DFT results

Crystal; System; Theory; Remark; Result
Ru(Me-amd)2(CO)2 adsorbed on Ru(10-15) precovered with 5.9 O per nm²; 1.69 nm² cell, Me-amd: N,N'-dimethylacetamidinate; RPBE//rev-vdW-DF2; "the same calculation in rev-vdW-DF2 missed its lab check on clean surfaces; the layer rearranges into a higher form than its reference, and a lower one may exist; the search may have missed a lower arrangement of the layer"; adsorption energy (negative values indicate binding) 0.40 eV
WCl5 adsorbed on bare Ti(0001); coverage 0.84 per nm², intact; vdW-DF2; "the same calculation in r2SCAN+rVV10 missed its lab check; at best metastable, as a reacted form is lower in r2SCAN+rVV10"; E_ads (negative for stable adsorption) -6.70 eV